DFT results

CoGe13PSi17 (Pm) by r2SCAN -> electrons per atom (filled shells, Co 3d) 8.0, band centre from the Fermi level (filled shells, Co 3d) -1.83 eV, electrons per atom (filled shells, Ge 4s) 1.3, band centre from the Fermi level (filled shells, Ge 4s) -9.34 eV, electrons per atom (filled shells, Ge 4p) 2.8, band centre from the Fermi level (filled shells, Ge 4p) -3.73 eV
C16H13NO5 (P-1) by r2SCAN+rVV10 -> electrons per atom (filled shells, N 2p) 1.8, band centre from the valence band top (filled shells, N 2p) -8.42 eV
FrNp3O9 (P-1) by r2SCAN+U -> electrons per atom (filled shells, Np 6d) 1.6, band centre from the valence band top (filled shells, Np 6d) -3.93 eV, electrons per atom (filled shells, Np 5f) 3.6, band centre from the valence band top (filled shells, Np 5f) -2.07 eV, electrons per atom (filled shells, O 2p) 4.5, band centre from the valence band top (filled shells, O 2p) -2.93 eV
Pd9PtSc2 (P4/mmm) by r2SCAN -> electrons per atom (filled shells, Sc 3d) 1.7, band centre from the Fermi level (filled shells, Sc 3d) -2.69 eV, electrons per atom (filled shells, Pd 4d) 9.3, band centre from the Fermi level (filled shells, Pd 4d) -2.71 eV, electrons per atom (filled shells, Pt 5d) 9.0, band centre from the Fermi level (filled shells, Pt 5d) -2.65 eV
Cl6MgNpTl (P-31c) by r2SCAN+U -> electrons per atom (filled shells, Tl 6s) 2.0, band centre from the valence band top (filled shells, Tl 6s) -4.01 eV, electrons per atom (filled shells, Tl 6p) 0.6, electrons per atom (filled shells, Np 6d) 1.6, electrons per atom (filled shells, Np 5f) 4.2, band centre from the valence band top (filled shells, Np 5f) -0.19 eV
BiLa4Se2Te (P2/m) by r2SCAN+rVV10 -> electrons per atom (filled shells, La 5d) 2.1, electrons per atom (filled shells, La 4f) 0.2, band centre from the Fermi level (filled shells, La 4f) -2.04 eV, electrons per atom (filled shells, Bi 6s) 1.5, band centre from the Fermi level (filled shells, Bi 6s) -10.83 eV, electrons per atom (filled shells, Bi 6p) 3.7
La2P3Rh4Sc (P-4m2) by r2SCAN -> electrons per atom (filled shells, La 5d) 2.2, band centre from the Fermi level (filled shells, La 5d) -2.97 eV, electrons per atom (filled shells, La 4f) 0.2, band centre from the Fermi level (filled shells, La 4f) -2.16 eV, electrons per atom (filled shells, Sc 3d) 1.8, band centre from the Fermi level (filled shells, Sc 3d) -2.72 eV
Fe3MgNi2O24P6Sb (P1) by r2SCAN+U -> electrons per atom (filled shells, Ni 3d) 8.2, band centre from the valence band top (filled shells, Ni 3d) -5.07 eV, electrons per atom (filled shells, Fe 3d) 6.0, band centre from the valence band top (filled shells, Fe 3d) -4.60 eV, electrons per atom (filled shells, Sb 5s) 0.7, band centre from the valence band top (filled shells, Sb 5s) -12.36 eV
inverse spinel zinc orthostannate (Imma) by r2SCAN -> electrons per atom (filled shells, Zn 3d) 9.9, band centre from the valence band top (filled shells, Zn 3d) -4.55 eV, electrons per atom (filled shells, Sn 5s) 0.6, band centre from the valence band top (filled shells, Sn 5s) -6.88 eV, electrons per atom (filled shells, Sn 5p) 0.9, band centre from the valence band top (filled shells, Sn 5p) -4.53 eV
CuMg4Pt (I422) by r2SCAN -> electrons per atom (filled shells, Pt 5d) 9.5, band centre from the Fermi level (filled shells, Pt 5d) -3.66 eV, electrons per atom (filled shells, Cu 3d) 9.8, band centre from the Fermi level (filled shells, Cu 3d) -3.31 eV
Hf2Au6Zn (C2/m) by r2SCAN -> electrons per atom (filled shells, Hf 5d) 3.2, band centre from the Fermi level (filled shells, Hf 5d) -3.20 eV, electrons per atom (filled shells, Au 5d) 9.6, band centre from the Fermi level (filled shells, Au 5d) -5.16 eV, electrons per atom (filled shells, Zn 3d) 10, band centre from the Fermi level (filled shells, Zn 3d) -7.59 eV
vanadium sesquioxide (P-1) by r2SCAN+U -> electrons per atom (filled shells, V 3d) 3.1, band centre from the valence band top (filled shells, V 3d) -2.57 eV, electrons per atom (filled shells, O 2p) 5.0, band centre from the valence band top (filled shells, O 2p) -4.71 eV
ordered Ba0.5Ca0.5Pt (P-6m2) by r2SCAN -> electrons per atom (filled shells, Ba 5p) 6.0, band centre from the Fermi level (filled shells, Ba 5p) -13.41 eV, electrons per atom (filled shells, Pt 5d) 9.4, band centre from the Fermi level (filled shells, Pt 5d) -2.83 eV
Cs3S6Sc2U (C2/m) by r2SCAN+rVV10 -> electrons per atom (filled shells, Cs 5p) 5.9, band centre from the Fermi level (filled shells, Cs 5p) -10.44 eV, electrons per atom (filled shells, Sc 3d) 1.6, electrons per atom (filled shells, U 6d) 2.1, electrons per atom (filled shells, U 5f) 3.1, band centre from the Fermi level (filled shells, U 5f) -0.39 eV
sodium indium tungstate (P2/c) by r2SCAN -> electrons per atom (filled shells, In 5s) 0.5, band centre from the valence band top (filled shells, In 5s) -5.04 eV, electrons per atom (filled shells, In 5p) 0.7, band centre from the valence band top (filled shells, In 5p) -3.50 eV, electrons per atom (filled shells, W 5d) 3.0, band centre from the valence band top (filled shells, W 5d) -3.82 eV
Co4Ge3InY2 (P-4m2) by r2SCAN -> electrons per atom (filled shells, In 5p) 2.3, band centre from the Fermi level (filled shells, In 5p) -3.81 eV, electrons per atom (filled shells, Ge 4s) 1.4, band centre from the Fermi level (filled shells, Ge 4s) -9.20 eV, electrons per atom (filled shells, Ge 4p) 3.1, band centre from the Fermi level (filled shells, Ge 4p) -3.47 eV
AsLa6Se5 (C2/m) by r2SCAN+rVV10 -> electrons per atom (filled shells, La 5d) 2.1, electrons per atom (filled shells, La 4f) 0.2, band centre from the Fermi level (filled shells, La 4f) -2.32 eV, electrons per atom (filled shells, As 4s) 1.4, band centre from the Fermi level (filled shells, As 4s) -10.76 eV, electrons per atom (filled shells, As 4p) 3.7
InLa5Sn2 (I4/mcm) by r2SCAN -> electrons per atom (filled shells, In 5p) 2.2, band centre from the Fermi level (filled shells, In 5p) -1.31 eV, electrons per atom (filled shells, Sn 5s) 1.4, band centre from the Fermi level (filled shells, Sn 5s) -7.07 eV, electrons per atom (filled shells, Sn 5p) 3.0, band centre from the Fermi level (filled shells, Sn 5p) -1.77 eV
neptunium tribromide (P6_3/m) by r2SCAN+U -> electrons per atom (filled shells, Np 6d) 1.7, electrons per atom (filled shells, Np 5f) 4.2, band centre from the valence band top (filled shells, Np 5f) -0.39 eV, electrons per atom (filled shells, Br 4p) 5.3, band centre from the valence band top (filled shells, Br 4p) -2.39 eV
Zr6In2ON (I4/mmm) by r2SCAN -> electrons per atom (filled shells, Zr 4d) 2.9, band centre from the Fermi level (filled shells, Zr 4d) -2.14 eV, electrons per atom (filled shells, In 5s) 1.1, band centre from the Fermi level (filled shells, In 5s) -6.57 eV, electrons per atom (filled shells, In 5p) 2.4, band centre from the Fermi level (filled shells, In 5p) -2.61 eV
Y2Co2Ag (Cmmm) by r2SCAN -> electrons per atom (filled shells, Y 4d) 2.2, band centre from the Fermi level (filled shells, Y 4d) -2.08 eV, electrons per atom (filled shells, Co 3d) 7.9, band centre from the Fermi level (filled shells, Co 3d) -2.27 eV, electrons per atom (filled shells, Ag 4d) 9.8, band centre from the Fermi level (filled shells, Ag 4d) -5.07 eV
AuFr3Se2 (R-3c) by r2SCAN+rVV10 -> electrons per atom (filled shells, Au 5d) 9.6, band centre from the valence band top (filled shells, Au 5d) -3.19 eV, electrons per atom (filled shells, Se 4p) 5.1, band centre from the valence band top (filled shells, Se 4p) -1.27 eV
nitrochlorobenzene (P-1) by r2SCAN+rVV10 -> electrons per atom (filled shells, N 2p) 3.6, band centre from the valence band top (filled shells, N 2p) -3.22 eV, electrons per atom (filled shells, Cl 3p) 5.1, band centre from the valence band top (filled shells, Cl 3p) -2.49 eV
cobalt disulfide (Pnma) by r2SCAN -> electrons per atom (filled shells, Co 3d) 7.7, band centre from the valence band top (filled shells, Co 3d) -2.57 eV, electrons per atom (filled shells, S 3p) 4.3, band centre from the valence band top (filled shells, S 3p) -4.62 eV